Interstitial F next to interstitial F in InGaZnO4 [P2/m] (with its cations ordered, net spin 1 μB at charge -1 and 0 μB at charge -2, in a metastable form at charge -2) was studied in DFT (r2SCAN) (remark: one charge is never the lowest (negative U)), where its ΔQ (-1/-2) equals 2.39 amu^½ Å and its peak atomic displacement for the -1/-2 charge-state pair equals 0.15 Å. C_Al in aluminum nitride (AlN) (N↑ − N↓ equivalent to 1 μB at q = +2 and 0 μB at q = +1) was studied in hybrid DFT (HSE06), where its ΔQ (+2/+1) equals 3.80 amu^½ Å and its peak atomic displacement for the +2/+1 charge-state pair equals 0.64 Å. Interstitial C in monoclinic ZrO2 [P21/c] (net spin 1 μB at charge -1 and 0 μB at charge -2, in a metastable form at charge -1) was studied in DFT (r2SCAN) (remark: one charge is never the lowest (negative U)), where its ΔQ (-1/-2) equals 2.17 amu^½ Å and its peak atomic displacement for the -1/-2 charge-state pair equals 0.25 Å. The V_Si–H_i pair in α-quartz silicon dioxide (spin magnetic moments of 1 and 0 μB in charge states -2 and -3, respectively, metastable in charge state -2) was studied in HISS (remark: one charge is never the lowest (negative U); an unsure charge correction), where its ΔQ (-2/-3) equals 2.43 amu^½ Å and its peak atomic displacement for the -2/-3 charge-state pair equals 0.25 Å.